DFT results

Crystal & System & Theory & Result \\
\hline
monoclinic ZrO₂ & Al_Zr-Cl_O pair, net charge -1, electron spin 1/2, host O site with 3 bonds to Zr averaging 2.09 Å, symmetry close to C1 & DD-PBE0 on HSE06 geometries & net spin on all the Al atoms 0.00 electrons; net spin on all the Cl atoms 0.01 electrons; net spin on all the O atoms 0.29 electrons; net spin on all the Zr atoms 0.70 electrons \\
sapphire (Al₂O₃) & Ga_Al-N_O pair, q = 0, S = 1/2, approximately C1 symmetry & DD-PBE0 on HSE06 geometries & net spin on all the Al atoms 0.03 electrons; net spin on all the Ga atoms 0.00 electrons; net spin on all the N atoms 0.83 electrons; net spin on all the O atoms 0.14 electrons \\